{"formula": "Ag2InYSr2Se6", "sg": "Cm", "xc": "SevenNet-l3i5 (machine-learned potential)", "remark": "without LO-TO splitting", "highest-frequency Γ mode without LO–TO splitting [1/cm]": 185}
{"formula": "Nb2CuS5O", "sg": "P1", "case": "+4.5% strain along [010], no Poisson relaxation", "xc": "PET-OMAD-S (machine-learned potential)", "remark": "without LO-TO splitting", "highest-frequency Γ mode without LO–TO splitting [1/cm]": 634}